Computed values

We ran DFT-PBEsol on a nickel dopant on a palladium site in Co₂Pd (I4/mmm, tetragonal) (20% Ni-doped) and found that its N(E) within ~0.4 eV of E_F is 1.043 states/eV per atom, its near-E_F spin polarization is -65.52 %, its net spin magnetic moment per cell is 19.79 μB and its max. atomic spin moment m_s is 1.824 μB.

When a phosphorus dopant on a nitrogen site in tungsten mononitride (P6₃mc, hexagonal) (1-in-18 replacement) is calculated with rev-vdW-DF2, the N(E) within ~0.4 eV of E_F is 0.547 states/eV per atom.